Simulation summary

| formula | symmetry | system | theory | computed band gap [eV] |
|---|---|---|---|---|
| potassium hydrogen sulfide | P2$_{1}$/m, monoclinic | (010) slab, 12.2 Å thick | PBEsol | 3.1 |
| ordered ZnSe$_{0.5}$S$_{0.5}$ | P3m1, trigonal | (11$\bar{2}$0) slab, 5.8 Å thick | PBE0+D3(BJ)-ATM | 4.3 |